| Formula | Space group | Case | Theory | Remark | Result |
|---|---|---|---|---|---|
| α-MoB2 | P6/mmm | (11-20) surface, 7.5 Å film | DFT-r2SCAN | - | density of states within about 0.2 eV of the Fermi level 0.639 states/eV per atom |
| intermetallic PtAg₅ | P-62m, hexagonal | - | DFT-r2SCAN | - | density of states within about 0.2 eV of the Fermi level 0.271 states/eV per atom |
| intermetallic Pd₂NiAu₃Sn₆ | C2/m, monoclinic | (100) surface plane, d_slab = 10.8 Å | optB86b-vdW | - | density of states within about 0.2 eV of the Fermi level 0.514 states/eV per atom |
| ordered In₀.₇₅Ga₀.₂₅As₀.₅Sb₀.₅ | C2/m, monoclinic | (100) surface plane, d_slab = 20.1 Å | DFT (LDA) | - | density of states within about 0.2 eV of the Fermi level 0.532 states/eV per atom |
| rhodium palladium silicide (Rh₂PdSi₂) | P4/mbm, tetragonal | (101) surface plane, d_slab = 10.3 Å | DFT-PBEsol | - | density of states within about 0.2 eV of the Fermi level 0.456 states/eV per atom |
| intermetallic Fe₂Ir₅Ni₂ | C2/m, monoclinic | - | DFT (LDA) | not the ground state | density of states within about 0.2 eV of the Fermi level 1.397 states/eV per atom; spin polarisation near the Fermi level 7.87 %; largest spin moment on one atom 2.292 μB |
| Sc2AsSb | R-3m | - | DFT-PBEsol | - | density of states within about 0.2 eV of the Fermi level 0.196 states/eV per atom; mean Fermi velocity 6.681 10⁵ m/s |
| lanthanum cobalt boride (LaCo₄B₄) | P4₂/n, tetragonal | (001) surface plane, d_slab = 7.5 Å | r²SCAN+rVV10 | - | density of states within about 0.2 eV of the Fermi level 0.589 states/eV per atom |
| InGa4Al | C2/m | (100) surface, 10.2 Å film | DFT (LDA) | doubtful | density of states within about 0.2 eV of the Fermi level 0.368 states/eV per atom |
| Cs2TlMnCl6 | Fm-3m | - | DFT-HSE06 | - | density of states within about 0.2 eV of the Fermi level 0.152 states/eV per atom; spin polarisation near the Fermi level 100 %; largest spin moment on one atom 4.160 μB |
| intermetallic Nb₈Au | I4/mmm, tetragonal | (100) surface plane, d_slab = 19.3 Å | DFT-HSE06 | - | density of states within about 0.2 eV of the Fermi level 0.812 states/eV per atom |
| intermetallic CoPt₂Al₄ | R-3m, rhombohedral | - | r²SCAN+rVV10 | - | density of states within about 0.2 eV of the Fermi level 0.150 states/eV per atom |
| MgZrPdCu | F-43m | - | mBEEF | - | density of states within about 0.2 eV of the Fermi level 0.753 states/eV per atom; mean Fermi velocity 4.240 10⁵ m/s |
| Ti2RuRh | Fm-3m | (110) surface, 8.6 Å film | DFT-HSE06 | - | density of states within about 0.2 eV of the Fermi level 0.421 states/eV per atom |
| intermetallic TiPt₄ | - | (001) film, slab thickness of about 14 Å, indexed in the ordered cell, Pt atoms nearest the surface replaced with Ir | DFT-HSE06 | - | density of states within about 0.2 eV of the Fermi level 0.563 states/eV per atom |
| intermetallic LaAg₂Zn | R-3m, rhombohedral | (11-20) surface plane, d_slab = 6.9 Å | DFT-r2SCAN | - | density of states within about 0.2 eV of the Fermi level 0.741 states/eV per atom |